DFT results

Compound; System; Method; Remark; Quadrupole coupling C_Q of ¹⁷O [MHz]; Field-gradient asymmetry η
amorphous InGaZnO4 of low density (4.75 g/cm³); "O atom (bonded to 1 In and 2 Zn; 3.92 Å from the defect) at an O vacancy holding two H (charge +2; as one H on metal and a hydroxyl; the missing O was bonded to 2 In and 1 Ga; nearest metals Ga at 1.7 Å, In at 2.0 Å, In at 2.3 Å, In at 3.6 Å and Zn at 4.6 Å)"; DFT (r2SCAN); "such values missed their lab check; a learned potential made the glass"; 4.54; 0.71
In-Ga-Zn oxide (amorphous, 5:1:3 metal atomic ratio); "O atom (bonded to 3 In and 1 Zn; 2.57 Å from the defect) at an O vacancy (charge +2; the missing O was bonded to 3 In and 1 Ga; nearest metals In at 2.3 Å, In at 2.3 Å, Ga at 2.5 Å, In at 2.6 Å and In at 3.4 Å)"; DFT (r2SCAN); "such values missed their lab check; a learned potential made the glass"; 4.17; 0.21